Computed values

With LAK, we obtain for SnP3 in R-3m (r2SCAN structure) an average Fermi velocity of 7.78 ×10⁵ m/s. Calculations on the reaction Si-N + HF → Si-F + H-N of one molecule with one Si-N bond in Si2N2O with an amorphous structure (for one representative 1.75 Å Si–N bond, attacked Si coordinated by 4 N, leaving N by 3 Si, at 109° and 121° to the breaking bond) with transition-state theory on r²SCAN+rVV10 (remark: not checked against measurements; a learned potential made the glass; the attacked bond doesn't fully break; no tunnelling or back reaction) yield a log10(A/s⁻¹) at 25 °C (ZPE term included in A) of 14.0, a log10 of the rate constant in s⁻¹ from the pre-reaction complex at 400 °C of -1.4, a log10(r/s⁻¹) for the per-bond rate r at 400 °C and an equilibrium gas pressure of 1 bar of -5.6, a log10(A/s⁻¹) at 400 °C (ZPE term included in A) of 13.1, a log10 of the rate constant in s⁻¹ from the pre-reaction complex at 900 °C of 4.5 and a log10(r/s⁻¹) for the per-bond rate r at 900 °C and an equilibrium gas pressure of 1 bar of -0.9. Calculations on a two-atom system of uncharged Se and Y in free space (pair potential normalized to the Coulomb repulsion of the bare nuclei, lowest electronic state obtained) with scalar-relativistic r²SCAN (remark: not checked against measurements) yield a screening function φ(0.3 Å) of 0.133, a screening function φ(0.35 Å) of 0.105, a screening function φ(0.4 Å) of 0.0826, a screening function φ(0.45 Å) of 0.0668, a screening function φ(0.5 Å) of 0.0552 and a screening function φ(0.6 Å) of 0.0356. Calculations on the gas-phase dissociative electron attachment e⁻ + IrMe(CO) → Ir(CO)⁻ + CH3 with B2GP-PLYP-D3(BJ)//ωB97X-D3(BJ) (remark: not checked against measurements) yield a thermodynamic threshold (T = 0 K) of 0.94 eV. Calculations on acetylacetone (enol) adsorbed on aminated monoclinic HfO2(001), with 3.8 bridging NH2 and 3.8 bridging OH per nm² (coverage 0.95 per nm², reacted: split into C5H7O2 (on Hf) and H (on N), 1 O-H bond opened) with RPBE-D3//r²SCAN+rVV10 (remark: not checked against measurements; the surface is metastable, as it has a lower form; other products may be lower) yield an energy change on reactive adsorption of the gas-phase molecule (negative if exothermic) of -1.35 eV. Calculations on bare Ni(111) following hydrogen adsorption, 14.4 × 10¹⁴ cm⁻² H added (0.62 nm² surface cell) with r²SCAN+rVV10 yield a N_broken (back bonds, per cell) of 0.0. With r²SCAN ΔSCF, we obtain for a silicon–oxygen divacancy (Va_Si–Va_O) in α-quartz SiO2 (charge -2, atom: O with 1 Si at 1.54 Å, 1.8 Å from the defect) (remark: such values missed their lab check) an O 1s BE shift vs. pristine crystal of -5.47 eV, an initial-state term of ΔEB(O 1s) (defective minus perfect crystal) of -4.85 eV and a final-state contribution to the O 1s core-level shift relative to the perfect crystal of -0.62 eV. With r²SCAN-D4//ωB97X-D3(BJ), we obtain for the gas-phase silylation Ir(Me-amd)(CO)2 + SiH4 → Ir(SiH3)(CO)2 + HMe-amd (HMe-amd: N,N'-dimethylacetamidine, Me-amd: N,N'-dimethylacetamidinate) (remark: not checked against measurements) a 298 K enthalpy of the transition structure for elementary step 1 of 2 on the singlet PES relative to infinitely separated reactants of 32.1 kJ/mol. Calculations on O interstitial in low-density amorphous InGaZnO4 (4.75 g/cm³) (site hosting a peroxide anion at net defect charge 0, cation–O distances 1.91 Å (Ga) and 2.03 Å (Zn) for one atom, 1.89 Å (Ga) and 2.20 Å (Zn) for the other, electron chemical potential at the CBM, ½O2 reference state) with DD-PBE0 (remark: a learned potential made the glass; not checked against measurements, and a related check on crystals missed; a single hole may be bound too weakly; one site in one model; a lower form of another sort isn't counted) yield a ΔEf (charge -1) of -0.06 eV. Calculations on gaseous GeMe(CF3)⁺ (doublet, cation of: methyl(trifluoromethyl)germanium) with ωB97X-D3(BJ) yield a shortest central atom–ligand distance d(Ge–C) of 1.926 Å, a largest Ge–C separation between centre and ligand of 2.075 Å and a θ(C–Ge–C) of 114 °. Calculations on a nitrogen substitutional on sulfur (N_S) in 2H-WS2 in P6_3/mmc (atoms exchanged with reservoirs of the pure elements) with rev-vdW-DF2 with HSE06 band edges (remark: not checked against measurements) yield a defect formation energy at mid-gap of 1.19 eV and a most stable charge state with the Fermi level at midgap of -1 e. With B2GP-PLYP-D3(BJ)//ωB97X-D3(BJ), we obtain for gaseous SiF3(hfac) (name: trifluoro(hexafluoroacetylacetonato)silane) (remark: not checked against measurements) a vertical IP of 11.28 eV, an adiabatic ionization energy (rearranged cation) of 10.58 eV, a vertical electron affinity of 1.51 eV, an electron affinity E(optimized neutral) − E(optimized anion) of 2.70 eV and a vertical photodetachment energy of the anion of 3.32 eV. With r²SCAN-D4//ωB97X-D3(BJ), we obtain for the gas-phase ion-pair formation e⁻ + Nb(O)H → NbH⁺ + O⁻ + e⁻ (remark: not checked against measurements) a thermodynamic threshold (T = 0 K) of 13.37 eV. Calculations on a Ga atom (neighbours O at 1.84, 1.84, 1.85 and 1.86 Å; nearest metal Zn at 2.76 Å) in a-GaZnO (Ga:Zn = 1:2) (undefected host, quenched structure no. 1) with HSE06 ΔSCF on r²SCAN geometries (remark: not checked against measurements; a learned potential made the glass) yield a ΔEB(Ga 2p) with respect to the pristine-film Ga average of -0.05 eV. With RPBE//rev-vdW-DF2, we obtain for the reaction AlH2(Me-amd)* → AlH(Me-amd)* + H* on Rh(111) (Me-amd: N,N'-dimethylacetamidinate) (remark: the path may not begin at the reactant's pose; no saddle was found on the path) an E_max of the proposed path vs. gas-phase reactant of -2.62 eV. Calculations on the reaction Mo(MeCp)(CO)2(NO) → O* + C8H7MoNO2* (Mo(MeCp)(CO)2(NO) = dicarbonyl(methylcyclopentadienyl)(nitrosyl)molybdenum) at a full inhibitor layer of acetylacetone (enol) (bound by Hacac → C5H7O2* + ½ H2; 3.3 per nm²) on bare Mo(110) slab (1.54 nm² periodic slab, gas held at 10 Pa) with transition-state theory on r²SCAN+rVV10 (remark: not checked against measurements; a higher saddle may lie on the way; a spectator ligand has slipped on or left its metal; the inhibitors move aside, over an unknown barrier; with estimated vibrations) yield a log kb (base 10, backward reaction, s⁻¹) at 250 °C of -12.9. With RPBE ΔSCF on r²SCAN+rVV10 geometries, we obtain for a B atom (in B2H6; bonded to 4 H, and to Ta of the surface) of reacted B2H6 (rearranged) on clean c-TaN(100) with a distorted structure (adsorbed at an areal density of 0.65/nm²) (remark: its lab check passed, but had no case like this; the thin slab distorts; the surface is metastable, as it has a lower form; the slab is probably too thin, so it may be 0.4 eV off; other products may be lower) a B 1s binding energy (referenced to the Fermi level, calibrated to one measured line) of 189.90 eV. With transition-state theory on optB88-vdW//r²SCAN+rVV10, we obtain for methylsilane adsorbed on Si(100) (2×1) reconstructed surface with every dimer atom capped by one Cl (1.18 nm² supercell) (remark: not checked against measurements) a lg(k_des/s⁻¹), molecular desorption, T = 150 °C of 12.6 and a lg(k_des/s⁻¹), molecular desorption, T = 250 °C of 13.0. Calculations on the reaction WCl6* + Al* → WCl5* + AlCl* on the W(110) surface with harmonic transition-state theory on RPBE//rev-vdW-DF2 (remark: a lower minimum lies just before the saddle; the saddle is mainly another motion than the bond's breaking; further bonds break past the saddle) yield a 200 °C forward rate constant per site at unit coverages, log10(k/s⁻¹) of 12.2, a 300 °C forward rate constant per site at unit coverages, log10(k/s⁻¹) of 12.2 and a 400 °C forward rate constant per site at unit coverages, log10(k/s⁻¹) of 12.2. Calculations on the dissociation of adsorbed SiCl2I into adsorbed SiCl2 and I on the Ni/Si-terminated NiSi(111) surface with rev-vdW-DF2 (remark: this method missed its lab check) yield a forward barrier Ea,fwd, referenced to the adsorbed reactant of 0.09 eV. Calculations on an In atom (bonded to 5 O at 2.08 to 2.17 Å) in amorphous In-Ga-Zn-O (In:Ga:Zn = 4:2:3) (undefected host, quenched structure no. 2) with LAK on r²SCAN geometries (remark: such values missed their lab check, which had only other elements; a learned potential made the glass) yield a ¹¹⁵In quadrupolar coupling constant C_Q of 273 MHz. Calculations on In–CF3 bond cleavage in gas-phase In(CF3) with PBE0-D3(BJ)//ωB97X-D3(BJ) (remark: not checked against measurements) yield a BDE at 0 K of 2.30 eV. Calculations on one H2 molecule in hydrogenated amorphous silicon carbonitride (SiCN:H) with 39% H (modelled as Si36N22C28H54) with PBE0-D3(BJ) on r²SCAN+rVV10 geometries (remark: not checked against measurements; the glass is a bond-switching model) yield a ΔE_sol (free gas → lowest-energy site, negative if exothermic, median over 5 cells) of -0.16 eV. Calculations on a two-atom system of uncharged Mg and Xe in free space (pair potential normalized to the Coulomb repulsion of the bare nuclei, lowest electronic state obtained) with scalar-relativistic r²SCAN (remark: not checked against measurements) yield a screening function φ(1.8 Å) of 0.00184, a screening function φ(2 Å) of 0.00113, a screening function φ(2.2 Å) of 0.000708, a screening function φ(2.4 Å) of 0.000458, a screening function φ(2.6 Å) of 0.000304 and a screening function φ(2.8 Å) of 0.000205. Calculations on bare Cu(110) following chlorine adsorption, 5.6 × 10¹⁴ cm⁻² Cl added (0.72 nm² surface cell) with r²SCAN+rVV10 (remark: this method missed its lab check on level shifts) yield an E_vac − EF of 5.99 eV and a Φ(modified) − Φ(unmodified) of 1.45 eV. With a collision-limit estimate on PBE0-D3(BJ), we obtain for the gas-phase reaction Ga(iPr-fmd)3 → Ga(iPr-fmd)2 + iPr-fmd (iPr-fmd: N,N'-diisopropylformamidinato) (remark: not checked against measurements) an upper limit of log10 k∞ (k∞ in s⁻¹) at 200 °C of -15.9, an upper limit of log10 k∞ (k∞ in s⁻¹) at 300 °C of -9.2 and an upper limit of log10 k∞ (k∞ in s⁻¹) at 400 °C of -4.5. Calculations on CH3N(CH2)CHCHNCH3 adsorbed on Co/Si-terminated CoSi(100) with RPBE//rev-vdW-DF2 (remark: the same calculation in rev-vdW-DF2 missed its lab check) yield a formation energy w.r.t. CH4(g) + NH3(g) + H2(g) of 7.02 eV. With r2SCAN, we obtain for interstitial H in zinc-blende GaAs in F-43m (charge +1, C3v symmetry, local vibrational mode: the highest of 2, mainly a stretch of As-H) (remark: rough, as the stretch pulls hard on its neighbours) a Δω_harm (H→D at the defect) of -609.6 1/cm and a ν(H)/ν(D) (harmonic, H → D at the defect) of 1.407. Calculations on the gas-phase abstraction pathway from MoF6 + CH3 to MoF5 + CH3F with ωB97M-V//ωB97X-D3(BJ) (remark: this method missed its lab check on activation energies) yield a ΔH‡ (298 K, doublet path, vs. separated reactants) of 18.5 kJ/mol. Calculations on the anatase polymorph of TiO2 doped substitutionally with 1 Mg (for Ti) and interstitially with 2 H per 8 formula units (lowest-energy configuration found, zero stress, space group P1) with r²SCAN+rVV10 (remark: not checked against measurements) yield a shortest lattice parameter of 3.767 Å, a median cell edge length of 3.768 Å, a largest unit cell length of 9.629 Å, a V per formula unit of 34.17 Å³ and a maximum atomic displacement from ideal positions of 0.57 Å. Calculations on SiCl3CH3(ads) → CH3(ads) + SiCl3(ads) on hexagonal MoSi2(10-11) (Si termination) with r²SCAN+rVV10//rev-vdW-DF2 (remark: not checked against measurements) yield a reaction energy with each species adsorbed separately of -0.29 eV. With r²SCAN + one-dimensional multiphonon theory with HSE06 coupling, we obtain for a tellurium substitutional on oxygen (Te_O) in m-ZrO2 (3-fold Zr-coordinated O site, mean distance 2.09 Å, total magnetic moment 0 μB for q = +2 and 1 μB for q = +1, metastable configuration for q = +1) (remark: it has rearranged away from the named sites; one charge is never the lowest (negative U); the host also self-traps holes; such values missed their lab check badly, and real capture can be far faster) a σp (direct multiphonon, 300 K, q = +1) of 3.5e-21 cm².